We ran PBEsol ΔSCF on r2SCAN+rVV10 geometries on an N atom (in C2H9N2Si; bonded to 2 H and Si; accepting an H bond from O, donating an H bond to O) of the adsorbed product of the step O-SiH(NMe2)2* + NH3 → O-SiH(NH2)(NMe2)* + HNMe2 (earlier: SiH(NMe2)3 binds at O-H and loses NMe2 as HNMe2) on low-cristobalite SiO2 (101) facet terminated by single silanols at 4.9/nm² (θ = 0.61 nm⁻²) (remark: not checked against measurements; the product may have lower forms) and found that its N 1s BE shift from N with 3 bonded H neighbors in NH3 vapor is -0.69 eV.
We ran HSE06 on r2SCAN geometries on an In atom (bonded to 6 O at 2.09 to 2.34 Å) in a-In–Ga–Zn–O with cation ratio In:Ga:Zn = 10:1:1 (pristine, quenched model 5) (remark: such values missed their lab check, which had only other elements; a learned potential made the glass) and found that its C_Q (e²qQ/h) of ¹¹⁵In is -170 MHz.
We ran PBE0-D3(BJ)/SMD//B3LYP-D4 on the aqueous cleavage of the Sn-O bond of Sn(CH3)(OH)2-OSn(OH)2CH3 (a cluster model of a tin-oxo resist) by two HF (3 additional explicit water molecules, 1 M preassociated etchant, incoming ligand binds to the metal first) (remark: this method missed its lab check; the metal has fewer neighbors than in many solids, so may react far more easily than its film; the metal may hold too few waters; ωB97M-V's barriers on metals are below measured ones; forms with a further bridge, which can be much lower, were left out) and found that its log₁₀(k_TST/s⁻¹) per bond (25 °C, [preassociated etchant] = 1 M) is 7.6.
We ran PBEsol on HSE06 geometries on a sulfur-on-oxygen substitution (S_{O}) in monoclinic ZrO2 (No. 14) (charge +1, spin 1/2, on the O site with 3 Zr at a mean 2.09 Å, about C1 symmetry, nucleus: O with 4 Zr at 2.18 to 2.28 Å, 2.86 Å from the atom with the most spin) (remark: this charge is never the stable one) and found that its a_iso(¹⁷O) is -13.8 MHz, its uniaxial hyperfine constant b of the oxygen-17 nucleus (A∥ = a + 2b) is -7.94 MHz, its ¹⁷O quadrupolar coupling constant CQ is -0.69 MHz and its Voronoi atomic spin population ρ is 0.055 electrons.
When the elementary reaction Ir(acac)3(ads) → Ir(acac)2(ads) + acac(ads) on the Ir(100) surface (acac: acetylacetonate) is calculated with RPBE//rev-vdW-DF2 (remark: this method puts whole depositions too far uphill), the surface reaction energy ΔE, each adsorbate in its own cell is -1.36 eV.
When the second TS of NH3-promoted hydrolytic Si–O bond scission in aqueous Si(OH)F2-OSi(OH)3 (a molecular model of SiO2) (3 further explicit waters, etchant at 1 mol/L, associative path; at this point: Si-O breaks) is calculated with ωB97M-V/SMD//B3LYP-D4, the Wiberg bond index (WBI) for the Si-O bond to the departing group is 0.13, the charge of the central Si in Knizia's intrinsic atomic orbital scheme is 2.01 e and the IAO charge on the leaving O is -1.05 e.
We ran LAK ΔSCF on r2SCAN geometries on a Ga atom (neighbours O at 1.88, 1.89, 1.91 and 2.34 Å; H at 1.58 Å; nearest metal Zn at 2.75 Å; 1.58 Å from the defect) at interstitial H (charge -1; as H on metal; nearest metals Ga at 1.6 Å, Zn at 1.9 Å, Ga at 3.0 Å, Ga at 3.3 Å and Ga at 3.6 Å) in amorphous Ga-Zn-O with Ga:Zn = 2:1 (remark: not checked against measurements; a learned potential made the glass; usually not the lowest form at this charge; includes a lasting rearrangement of the glass; without the cell's charged background, about 0.2 eV higher per unit of positive charge) and found that its gallium 2p core-level binding energy minus its mean value in the film without defects is 0.04 eV.
We ran PBEsol on a single Pt adatom at a close-packed step of Au(100) (remark: the same calculation in r2SCAN+rVV10 missed its lab check on metal adatoms; the adatom is metastable, as it's lower once it enters or rearranges the surface) and found that its E_ads(step foot) relative to the gas-phase atom (negative = exothermic) is -5.346 eV.
When interstitial Mn in zinc-blende SiGe (F-43m) (an ordered alloy, charge 0, spin 3/2, about C3v symmetry, nucleus: Si with 4 Ge at 2.38 to 2.43 Å and 1 Mn at 2.53 Å, 2.53 Å from the atom with the most spin) is calculated with PBEsol on HSE06 geometries (remark: the ground state is unsure), the Voronoi atomic spin population ρ is 0.050 electrons.
When a single Ag adatom on Ru(0001) under 3% of biaxial tension is calculated with r2SCAN+rVV10 (remark: not checked against measurements), the Ed (hopping, easiest direction) is 0.079 eV.
When polar orthorhombic HfO2 (space group 29) with cation-site Tb at 6.25% and compensating O vacancies on 1.56% of the O sublattice (0 GPa, one Hf30Tb2O63 quasirandom supercell, lowest of the unconstrained ferroelectric switching paths found, 32 formula units) is calculated with r2SCAN+rVV10 (remark: 4f levels left out), the volume per cation site at the transition state is 33.22 Å^3 and the calculated VBM–CBM gap (at the transition state) is 3.94 eV.
We ran HSE06 on a boron–fluorine defect pair (B_{Ga}–F_{i}) in wurtzite GaN (No. 186) (charge 0, spin 1/2, about Cs symmetry, nucleus: B with 1 F at 1.38 Å and 3 N at 1.62 to 1.63 Å, part of the defect, 3.38 Å from the atom with the most spin) and found that its boron-11 quadrupole coupling constant (QCC) is 0.73 MHz, its asymmetry of the EFG tensor is 0.06, its Voronoi atomic spin population ρ is 0.011 electrons, its integrated s spin density inside the atomic PAW sphere is 0.002 electrons and its spin-up minus spin-down p occupation in the atom's PAW sphere is 0.011 electrons.
We ran ωB97M-V/SMD//B3LYP-D4 on the splitting of the silicon–chlorine bond of Si(SiH3)3–Cl (a cluster mimicking silicon etched with a halogen) by HF2⁻ in water (etchant 1 mol dm⁻³, 1 additional explicit solvent water, associative mechanism) (remark: this method missed its lab check; no saddle was found, so a constrained structure stands in for it; with so few waters the separated reactants lie too high, so the etchant seems too reactive) and found that its ΔE(TS2, Si–Cl cleavage) relative to separated reactants is -78.0 kJ mol⁻¹.
We ran HSE06 ΔSCF on r2SCAN geometries on an O atom (neighbours Ga at 1.90 Å (which has 4 O), Zn at 2.06 Å (4 O), In at 2.10 Å (6 O), In at 2.45 Å (6 O); 3.74 Å from the defect) at interstitial H (charge -1; as H on metal; nearest metals Zn at 1.7 Å, In at 1.8 Å, In at 2.8 Å, In at 2.8 Å and Ga at 3.4 Å) in a-In–Ga–Zn–O with cation ratio In:Ga:Zn = 3:1:2 (remark: not checked against measurements; a learned potential made the glass; usually not the lowest form at this charge; without the cell's charged background, about 0.2 eV higher per unit of positive charge) and found that its oxygen 1s core-level binding energy minus its mean value in the film without defects is -0.25 eV.
We ran harmonic transition-state theory on r2SCAN+rVV10//rev-vdW-DF2 on the reaction RuCp2* → Ru(Cp)* + (Cp)* on Al-terminated RuAl(100) precovered with 16.1 H per nm² (in-plane cell area 1.61 nm²) (remark: the same calculation in rev-vdW-DF2 missed its lab check on clean surfaces' barriers; any barrier to entering the layer is left out; the saddle is mainly another motion than the bond's breaking; may be too fast, as any rise to the separated fragments isn't counted) and found that its base-10 logarithm of the reaction probability per incident gas molecule at 300 °C, if not blocked by the layer is -3.8.
We ran r2SCAN+rVV10 on rev-vdW-DF2 geometries on an ordered monolayer of the silanetriol C4H12O3Si (O-H* + R-Si(OH)3 → O-Si(OH)2R* + H2O, R = butyl) on Si(111), with one OH on each top Si atom (remark: this kind of calculation missed its lab check; the silanes aren't cross-linked) and found that its molecular surface concentration (3.13 or 3.91, whichever has the lower energy per molecule) is 3.13 molecules/nm².
When interstitial Ni at the perfect screw dislocation in GaAs (F-43m) (Burgers vector 1/2⟨110⟩, line along ⟨110⟩, core structure: glide set, reconstructed with a double period, one defect per 16.0 Å of line) is calculated with r2SCAN (remark: not checked against measurements), the Fermi level above the bulk VBM at which the defect in the bulk changes between charge states +1 and 0 is 0.17 eV.
When Pt/ML-WSe2 (single adatom) at 3% biaxial tension is calculated with r2SCAN+rVV10 (remark: this method missed its lab check on barriers), the Ed (hopping, easiest direction) is 0.780 eV.
We ran optB86b-vdW on r2SCAN geometries on vacancy-assisted magnesium migration in N1 Ta1 (No. 189) (Ta-site species + V_Ta pair, chemical-potential range cut off by elemental precipitation or spontaneous vacancies, stability against other compounds not imposed) (remark: the same calculation in r2SCAN missed its lab check; may not be converged with the cell's size; diffusion in real samples may be far faster) and found that its activation energy of diffusion with equilibrium vacancies, Ta-rich is 7.17 eV and its activation energy of diffusion with equilibrium vacancies, N-rich is 4.48 eV.
When the ligand transfer F* + SiHCl(CH3)2 → H* + SiFCl(CH3)2, which hands H to a top Al atom (originally bonded to 5 F) on 5-fold site of α-AlF3(01-12) (surface area of 1.92 nm² per cell) is calculated with RPBE//r2SCAN+rVV10 (remark: r2SCAN+rVV10 missed its lab check on barriers; a lower path may exist), the activation energy from the adsorbed state is 2.38 eV, the apparent activation barrier relative to the separated reactants is 2.28 eV and the reverse barrier from the adsorbed products is 0.18 eV.
We ran r2SCAN+rVV10 on EtSH adsorbed on bare 4H-SiC(11-20) (molecularly adsorbed at 0.93 per nm²) (remark: at best metastable, as a reacted form is lower in r2SCAN+rVV10) and found that its slab deformation energy is 0.20 eV, its ΔE_def of the adsorbate is 0.04 eV, its interaction energy of the deformed adsorbate and surface is -1.79 eV and its non-local dispersion part of the adsorption energy is -0.31 eV.
We ran PBEsol on the Co impurity on the (111) surface of Cu (No. 225) (Co adsorbed against a close-packed step (type B, triangular microfacet), adatom spacing 7.6 Å along the step, unreconstructed vicinal (332) with 11.7 Å terraces) and found that its z − z(unrelaxed step edge) is -0.24 Å, its signed horizontal distance from the ideal, unrelaxed step edge (downhill positive) is 2.02 Å and its d_min(Co-Cu) is 2.32 Å.
We ran optB88-vdW//rev-vdW-DF2 on Ti(CH3)Cl3(ads) → Ti(CH2)Cl3(ads) + H(ads) on Al-terminated Al3Ti(110) at an H precoverage of 17.1 nm⁻² (in-plane cell area 1.4 nm²) (remark: the same calculation in rev-vdW-DF2 missed its lab check on clean surfaces' barriers; the search may have missed a lower arrangement of the layer; a lower path may have been missed; any barrier to entering the layer is left out) and found that its transition-state level on the energy profile, with the gas-phase reactant as zero is 0.08 eV.
We ran DD-PBE0 on r2SCAN+rVV10 geometries on perovskite SrZrO3 with 1 Ga substituting for Zr and 1 H interstitial per 8 formula units (energetically preferred among sampled configurations, mechanically free, P1 structure) (remark: not checked against measurements) and found that its calculated VBM–CBM gap is 5.77 eV.